DFT results

Ca₃MnGa₃Ge₂ (No. 189), (101̄0) surface, film thickness 18.1 Å by HSE06 hybrid DFT → calculated E_gap 0.00 eV
IrZnGa (No. 189), neutral missing Zn atom, relative to the pure elements, supercell of 27 atoms by r2SCAN meta-GGA → formation energy E_f 1.45 eV